Computed values

We ran DFT (LDA) on rhombohedral Zn₂MgBa (space group #160) and found that its atomic volume is 25 Å³/atom.